r2SCAN on HSE06 geometries predicts that Bi on Si's site next to Pt on Si's site in diamond cubic Si (Fd-3m) (charge 0, spin 1/2, about Cs symmetry, nucleus: Bi with 3 Si at 2.62 to 2.63 Å and 1 Pt at 2.65 Å, part of the defect, 2.65 Å from the atom with the most spin) (remark: the ground state is unsure) has a site spin magnetisation (Voronoi-cell integration) of 0.131 electrons.

DD-PBE0 on HSE06 geometries predicts that the yttrium-tantalum pair (Y_Hf–Ta_Hf) in o-hafnium oxide (Pca2₁, orthorhombic) (charge +1, spin 1/2, about C1 symmetry, nucleus: Hf with 7 O at 2.08 to 2.25 Å, 2.11 Å from the atom with the most spin) (remark: the electron may be partly the host's own) has a site spin magnetisation (Voronoi-cell integration) of -0.010 electrons.

r2SCAN on HSE06 geometries predicts that palladium incorporated on the zirconium sublattice (Pd_Zr) in monoclinic zirconia (charge +1, spin 1/2, about C1 symmetry, nucleus: Zr with 7 O at 2.04 to 2.30 Å, 4.78 Å from the atom with the most spin) (remark: a lower, rearranged state exists) has a site spin magnetisation (Voronoi-cell integration) of 0.000 electrons.

HSE predicts that ruthenium incorporated on the titanium sublattice (Ru_Ti) in tetragonal strontium titanate (charge +1, spin 3/2, about C1 symmetry, nucleus: Ru with 6 O at 1.90 to 1.96 Å, part of the defect and with the most spin) (remark: some of the distortion may be the host's own) has a site spin magnetisation (Voronoi-cell integration) of 2.022 electrons, a site-projected net spin of s character (PAW sphere) of 0.008 electrons, an integrated p spin density inside the atomic PAW sphere of 0.005 electrons and a d-projected spin magnetization within the atom's PAW sphere of 2.004 electrons.